Compound & Symmetry & Theory & Result \\
\hline
AlMgSi & P4/nmm, no. 129 & DFT-r2SCAN & resistivity–mean free path product along the worst axis 20.5 ×10⁻¹⁶ Ω m² \\
HgCuBa2TlO5 & I4mm, no. 107 & DFT-HSE06 & calculated Eg^dir 0.80 eV \\
GaAuMgCa & Cmc2_1, no. 36 & DFT-r2SCAN & CIELAB lightness L* 78; color coordinate a* -1; CIELAB yellow-blue coordinate b* -6; C* (CIELAB color) 6 \\
RhAgF6 & P-1, no. 2 & r²SCAN shifted to the HSE06 gap & calculated optical absorption onset relative to Eg 0.04 eV; direct optical absorption onset E_onset at 10 μm⁻¹ 1.60 eV; absorption coefficient at 589 nm from direct transitions 84 per μm; photovoltaic efficiency limit of a 0.5 μm film from direct optical transitions 29.7 % \\